1. CNH2* → NH2* + C* on C-precovered Rh(111) (4.0 C/nm²), simulation cell of 1.01 nm² in the surface plane: r²SCAN+rVV10//rev-vdW-DF2 (remark: the same calculation in rev-vdW-DF2 missed its lab check on clean surfaces' barriers; the layer rearranges into a higher form than its reference, and a lower one may exist; the slab's lower magnetic state isn't used) intrinsic activation energy of the surface step, from the adsorbed reactant 2.02 eV, reverse barrier height, Eb,rev, from products at infinite separation on the surface 1.20 eV, ΔEa,app (covered − clean), with gas-phase reference states 0.50 eV
2. gaseous Rh(SiH3), name: (silyl)rhodium: ωB97M-V//ωB97X-D3(BJ) cation relaxation energy (E_rearranged − E_neutral geometry) -0.95 eV, ΔE for anion relaxation from the neutral equilibrium structure -0.10 eV
3. amorphous mixed oxide of indium, gallium and zinc in the atomic proportions 4:2:3, O atom (of a hydroxyl; neighbours Zn at 1.94 Å (which has 4 O), In at 2.15 Å (5 O); H at 0.971 Å; 0.97 Å from the defect) at an O vacancy holding two H (charge +2; as one H on metal and a hydroxyl; the missing O was bonded to 1 In, 1 Ga and 2 Zn; nearest metals Ga at 1.8 Å, Zn at 2.1 Å, In at 2.5 Å, Zn at 2.9 Å and Zn at 3.5 Å): r²SCAN (remark: not checked against measurements; a learned potential made the glass; without the cell's charged background, about 0.2 eV higher per unit of positive charge; with the core hole its sign may differ) initial-state oxygen 1s core-electron binding energy minus its mean value in the film without defects 1.36 eV, O 1s binding energy shift without final-state effects, relative to the same atom in the absence of the defect 1.65 eV
4. prereaction complex for WF6(g) + Si(NH2)4(g) → W(NH2)F5(g) + SiF(NH2)3(g), singlet; second reactant: a molecular model of an amino group; surface modeled: silicon nitride: ωB97X-D3(BJ) relative entropy at 298 K and 1 bar (vs. separated reactants) -158.1 J/(mol K), Σq_Hirshfeld (atoms of reactant 1) -0.27 e
5. RuCl4 on Al-terminated RuAl(100): RPBE//rev-vdW-DF2 (remark: the same calculation in rev-vdW-DF2 missed its lab check on binding energies) adsorption free energy in the harmonic approximation at 200 °C and 10 Pa -4.07 eV, adsorption free energy in the harmonic approximation at 300 °C and 10 Pa -3.79 eV, adsorption free energy in the harmonic approximation at 400 °C and 10 Pa -3.51 eV
6. single Cu adatom on the W(110) surface whose outermost layer is one-quarter Zn: r²SCAN+rVV10 (remark: not checked against measurements; the added element's arrangement is assumed) surface migration energy by the hopping mechanism, easiest direction 0.462 eV, activation energy for adatom exchange with a surface atom 0.683 eV
7. amorphous SiO2 with a surface OH concentration of 4.1 × 10¹⁴ cm⁻², etch step (*O)2SiF2 + HF(g) + HF(g) → (*O)SiF3 + *OH + HF(g) (HF breaking the Si-O back bond, with a second HF as the proton's relay), starting geometry around one Si atom: Si-F bonds of 1.58 and 1.58 Å, Si-O bonds of 1.59 and 1.61 Å, in a cell of 1.45 nm²: ωB97M-V//r²SCAN+rVV10 (remark: not checked against measurements; a better way to the gas may need less; one patch of a glass that a learned potential made; one site of one small amorphous model; the reference surface relaxed to a lower form; the surface is metastable, as it has a lower form) product desorption energy 0.66 eV
8. gaseous Zn(NHMe), name: (methylamido)zinc: ωB97M-V//ωB97X-D3(BJ) (remark: not checked against measurements) vertical EA 1.11 eV, adiabatic electron affinity 1.27 eV, VDE of the anion 1.44 eV
9. atomic C adsorbed on Ru(0001) precovered with 3.9 CO per nm², 1.02 nm² cell: RPBE//rev-vdW-DF2 (remark: the same calculation in rev-vdW-DF2 missed its lab check on clean surfaces) formation energy ΔEf with respect to gaseous CH4 and H2 1.70 eV, weakening of adsorption relative to the clean surface (positive if weaker) 0.24 eV
10. CH3NH2* on Cu(111): detailed balance with unit sticking on optB88-vdW//rev-vdW-DF2 (remark: the same calculation in rev-vdW-DF2 missed its lab check on binding energies) log10 k_des(200 °C) in s⁻¹ 8.0, log10 k_des(300 °C) in s⁻¹ 9.4, log10 k_des(400 °C) in s⁻¹ 10.3
11. wurtzite GaN co-doped with Ca (16.7% of cation sites) and Hf (16.7% of cation sites), stress-free, single Ga32Ca8Hf8N48 special quasirandom structure, collective polarization reversal through the hexagonal-BN-like intermediate: HSE06 on r²SCAN+rVV10 geometries (remark: not checked against measurements) ΔEsw (switching barrier) 247.4 meV per formula unit
12. electron-induced fragmentation of a free AlH2(NiPr2) molecule into AlH2 + NiPr2⁺ + 2e⁻ with the ion in a rearranged structure: r²SCAN-D4//ωB97X-D3(BJ) (remark: not checked against measurements) Eth (thermochemical, 0 K) 8.94 eV
13. amorphous MoO3 slab with a surface OH density of 4.1 per nm², modeling the native oxide on molybdenum, reaction Hf(NMe2)4 → Hf(NMe2)3* + NMe2* (Hf(NMe2)4 = tetrakis(dimethylamido)hafnium) at a full inhibitor layer of ethanol (bound by EtOH + OH* → C2H5O* + H2O; 3.4 per nm²), less one molecule per cell,, lateral cell area: 1.46 nm²: rev-vdW-DF2//r²SCAN+rVV10 (remark: not checked against measurements; a structure isn't fully relaxed; from a constrained structure, not a true saddle; its electronic state is in doubt; one patch of a glass that a learned potential made) ΔE‡ (from the adsorbed state) 0.31 eV
14. gas-phase reaction SiCl3(NC4H8) → SiCl3 + NC4H8, NC4H8: pyrrolidino: a collision-limit estimate on CCSD(T)//PBE0-D3(BJ) (remark: not checked against measurements) log10 of the upper-bound first-order rate constant (s⁻¹) in the high-pressure limit at 200 °C -25.7, log10 of the upper-bound first-order rate constant (s⁻¹) in the high-pressure limit at 300 °C -17.8, log10 of the upper-bound first-order rate constant (s⁻¹) in the high-pressure limit at 400 °C -12.2
15. wurtzite AlN with Be on 2.08% of the cation sites and O on 2.08% of the anion sites, zero stress, single Al47BeN47O SQS, monodomain state: r²SCAN (remark: the same calculation in r2SCAN+rVV10 missed its lab check) piezoelectric strain constant d33 4.9 pm/V, piezoelectric strain constant d31 -2.0 pm/V, piezoelectric strain constant d15 -2.3 pm/V, effective piezoelectric coefficient d33,f of a clamped film along c 3.86 pm/V
16. free-standing (111) slab of monoclinic (P21/c) Hf0.5Zr0.5O2 with 5 cation layers, 1 HCl adsorbed on each side of the slab per 49 Å² cell, alternating Hf and Zr cation planes: r²SCAN+rVV10 (remark: not checked against measurements; sensitive to the arrangement of H; the k-mesh can miss a band edge) E_vac − E_VBM at the surface with the higher E_vac 7.77 eV, ionization energy of the surface with the lower vacuum level 7.74 eV, electron affinity of the surface with the higher vacuum level 3.67 eV, electron affinity Eea of the termination with the lower vacuum energy 3.64 eV, computed bandgap energy (counting any surface states) 4.10 eV
17. gas-phase dissociative electron attachment e⁻ + SnEtCl → SnEt + Cl⁻: r²SCAN-D4//ωB97X-D3(BJ) (remark: not checked against measurements) Eth (thermochemical, 0 K) 0.45 eV
18. 2H-MoS2 (P63/mmc), F on S's site, 2H polytype, at the measured lattice, charge +1, atom: S with 3 Mo at 2.38 to 2.41 Å, 4.2 Å from the defect: r²SCAN ΔSCF (remark: such values missed their lab check, which had only other elements) S 2p core-level shift (CLS) referenced to the ideal bulk crystal 0.50 eV, initial-state contribution to the S 2p core-level shift relative to the perfect crystal 0.51 eV, final-state term of the S 2p CLS (referenced to the defect-free bulk) -0.01 eV
19. bare C54-TiSi2(001), full inhibitor layer of butylphosphonic acid (bound by BuPO3H2 → PC4H10O3* + H*), 1.57 nm² cell, 3.8 molecules per nm²: rev-vdW-DF2//r²SCAN+rVV10 (remark: r2SCAN+rVV10 missed its lab check on layers' densities and losses; sensitive to the site; the slab has a lower form) mean per-molecule reaction energy (ΔE) -2.89 eV, energy change on re-adsorption of the most loosely bound inhibitor molecule -2.20 eV
20. amorphous InGaZnO4, O atom (of a hydroxyl; neighbours In at 2.12 Å (which has 6 O), In at 2.12 Å (6 O); H at 0.963 Å; 0.96 Å from the defect) at an O vacancy holding two H (charge +2; as one H on metal and a hydroxyl; the missing O was bonded to 2 Ga and 1 Zn; nearest metals Ga at 1.8 Å, Ga at 1.9 Å, Zn at 2.5 Å, Zn at 3.9 Å and Ga at 3.9 Å): r²SCAN (remark: not checked against measurements; a learned potential made the glass; without the cell's charged background, about 0.2 eV higher per unit of positive charge; with the core hole its sign may differ) initial-state oxygen 1s core-electron binding energy minus its mean value in the film without defects -0.11 eV, O 1s binding energy shift without final-state effects, relative to the same atom in the absence of the defect 0.68 eV
21. CH2C(CH2)O* → CH2C(CH)O* + H* on Ir(111): rev-vdW-DF2 C-H bond length in the transition state (breaking bond) 1.50 Å, imaginary frequency of the transition state (magnitude, rigid slab) 733 1/cm, q_ads(TS), net Bader charge -0.29 e, ZPE difference between transition state and initial state -0.16 eV
22. splitting of chemisorbed SiI2N(CH3)2 into adsorbed SiIN(CH3)2 and an iodine adatom on Si-terminated NbSi2(10-12): harmonic transition-state theory on r²SCAN+rVV10//rev-vdW-DF2 (remark: the same calculation in rev-vdW-DF2 missed its lab check on barriers) log₁₀ of the forward rate constant kf (s⁻¹) at 200 °C 9.1, log₁₀ of the forward rate constant kf (s⁻¹) at 300 °C 9.7, log₁₀ of the forward rate constant kf (s⁻¹) at 400 °C 10.1, log10 of the reverse rate constant in s⁻¹ at 300 °C, per site at unit coverages 2.3
23. SiCl4* → SiCl3* + Cl* on Mo(110): harmonic transition-state theory on rev-vdW-DF2 (remark: this method missed its lab check on barriers; the saddle is mainly another motion than the bond's breaking; further bonds break past the saddle) log₁₀ of the forward rate constant kf (s⁻¹) at 200 °C 12.0, log₁₀ of the forward rate constant kf (s⁻¹) at 300 °C 12.1, log₁₀ of the forward rate constant kf (s⁻¹) at 400 °C 12.1, log10 of the reverse rate constant in s⁻¹ at 300 °C, per site at unit coverages -12.2, log10 of the reaction probability per incident gas molecule at 300 °C 0.0
24. gaseous OsO2, name: osmium dioxide: B2GP-PLYP-D3(BJ)//ωB97X-D3(BJ) (remark: not checked against measurements; not a one-electron transition, so may not be a spectrum's first strong band) VDE of the anion 2.90 eV
25. Ni (Fm-3m), in shear on (001) along [100], other stresses relaxed: r²SCAN (remark: the same calculation in PBEsol missed its lab check) theoretical shear strength at the first true-stress peak 11.9 GPa
26. NaO4Pt3 (Pm-3n), after r2SCAN structural relaxation: HSE06 average Fermi velocity 9.96 ×10⁵ m/s
27. SiCl2 adsorbate on the Si termination of hexagonal MoSi2(10-11): rev-vdW-DF2 (remark: some starts fell apart, so it may be short-lived) change in zero-point energy upon adsorption 0.05 eV, q_ads (Bader) -0.17 e, Δφ on adsorption at 1.07 nm² per adsorbate 0.25 eV, maximum harmonic vibrational wavenumber of the adsorbate 502 1/cm
28. gas-phase DEA pathway of HfF2(OH) with HfF2⁻ as the ionic fragment and OH as the neutral fragment: B2GP-PLYP-D3(BJ)//ωB97X-D3(BJ) (remark: not checked against measurements) Eth (thermochemical, 0 K) 4.74 eV
29. gaseous OsO4⁻, doublet, anion of: osmium tetroxide: ωB97X-D3(BJ) q_Hirshfeld(Os) 0.68 e, per-atom O Hirshfeld charge -0.42 e, Hirshfeld spin population on the Os atom 0.53, Hirshfeld spin on each O 0.12
30. SiF(NCO) → Si(NCO) + F (gas phase): B2GP-PLYP-D3(BJ)//ωB97X-D3(BJ) (remark: not checked against measurements) bond dissociation energy at 0 K 6.28 eV
31. fifth transition state in the aqueous cleavage of the Si-N bond of SiF3-NHSiH3 (a cluster model of silicon nitride) by NH2O⁻, 3 further explicit waters, etchant at 1 mol/L, associative path; at this point: H transfer: ωB97M-V/SMD//B3LYP-D4 Si–N(leaving group) Wiberg bond index 0.51, q_IAO(central Si) 1.89 e, partial charge on the leaving nitrogen from intrinsic atomic orbital analysis -1.08 e
32. gas-phase dissociative ionization e⁻ + Co(tBu-dad) → Co⁺ + tBu-dad + 2 e⁻, tBu-dad: 1,4-di-tert-butyl-1,4-diazabutadiene: PBE0-D3(BJ)//ωB97X-D3(BJ) (remark: not checked against measurements; a ground state's spin is unsure) Eth (thermochemical, 0 K) 9.72 eV